First-principles data

Calculations on Ag<sub>2</sub>Ti<sub>3</sub> (space group I4/mmm, tetragonal) with r2SCAN yield a lattice constant a of 3.193 Å and a lattice parameter c of 16.61 Å.
Calculations on an arsenic atom occupying a silicon lattice site (AsSi) (site 2 of 3) in CoSi<sub>4</sub> (space group P3<sub>1</sub>21, trigonal) (1 in 24) with HISS yield a mean density of states in a window of roughly ±0.4 eV centred on E<sub>F</sub> of 0.145 states/eV per atom.